cesium sodium rhenium sulfide (CsNaReS4) (P21/m) / r2SCAN+rVV10 / atomic volume 27.8 Å^3/atom
Ag6SeF5 (C2/m) / DFT-r2SCAN / atomic volume 15.3 Å^3/atom
rubidium platinum fluoride (Rb2PtF8) (C2/m) / DFT-r2SCAN / atomic volume 20.2 Å^3/atom
ordered Ga0.75Al0.25Se (P63mc) / r2SCAN+rVV10 / atomic volume 24.6 Å^3/atom